rock-salt HfN (Fm-3m): theory against experiment

Lattice thermal conductivity at 300 K
- calculated, r2SCAN meta-GGA: 120 W/(m K)
- lab: 21.6 W/(m K) (thermal conductivity)
- lab: 22 W/(m K) (thermal conductivity, 298 K, typical recommended value)